TiAu4 [I4/m], -0.75% uniaxial strain along [100] / r²SCAN / unit-cell parameter c 3.991 Å / crystallographic density D$_{x}$ 16.39 g/cm³ / nearest-neighbor distance averaged over all atoms 2.809 Å / smallest first-neighbour distance of gold 2.794 Å / largest Au–ligand distance in the first coordination shell 3.036 Å / mean transverse normal strain 0.303 %; vs experimental value: unstrained TiAu4 (NiMo4 type, I4/m): c = 4.002 Å